{"compound": "amorphous InGaZnO4 (cooled at 270 K/ps)", "system": "24 In atoms, defect-free, quenched sample 1", "method": "r2SCAN with semicore states", "remark": "such values missed their lab check, which had only other elements; a learned potential made the glass", "mean absolute C_Q(¹¹⁵In) (all sites) [MHz]": 216, "average absolute nuclear quadrupole coupling constant (C_Q) of ¹¹⁵In for the 11 sites with 5-fold oxygen coordination [MHz]": 224, "average absolute nuclear quadrupole coupling constant (C_Q) of ¹¹⁵In for the 12 sites with 6-fold oxygen coordination [MHz]": 209}
{"compound": "methylated a-SiO2 slab modeling SiOCH, bearing 2.8 Si-CH3 groups and 1.4 OH groups per nm²", "system": "reaction [C2H3O2]* + Ru(chd)(CO)3 → [C2H3O2]Ru(chd)(CO)2* + CO (Ru(chd)(CO)3 = tricarbonyl(1,3-cyclohexadiene)ruthenium) at a full inhibitor layer of acetic acid (bound by AcOH + OH* → C2H3O2* + H2O; 0.7 per nm²), in-plane cell area 1.45 nm²", "method": "HSE06-D3(BJ)//r2SCAN+rVV10", "remark": "not checked against measurements; an unconfirmed saddle; one patch of a glass that a learned potential made; the slab may have a lower form", "transition-state energy relative to the separated reactants [eV]": 1.23, "activation energy from the adsorbed state [eV]": 1.89}